Ti3V3Ge5 (titanium vanadium germanide) (space group C2/m), (100) surface
functional: PET-MAD
adsorption energy of whole H2O by a learned potential, which relaxed the structures: -1.20 eV

Cu3Be (space group P4/mmm), (102) surface
functional: PET-MAD
adsorption energy of whole H2O by a learned potential, which relaxed the structures: -0.52 eV

MgCu4In intermetallic (space group F-43m), (100) surface
functional: PET-MAD
adsorption energy of whole H2O by a learned potential, which relaxed the structures: -0.95 eV

Ti2GaSb3 (space group P-4m2), (001) surface
functional: PET-MAD
adsorption energy of whole H2O by a learned potential, which relaxed the structures: -0.45 eV